First-principles data

crystal	symmetry	functional	mean Zn–neighbor distance (5 nearest neighbors) [Å]	mean Mg–neighbor distance (5 nearest neighbors) [Å]
Mg5O10Si2Zn	C2/m, monoclinic	DFT (PBE)	2.189	2.106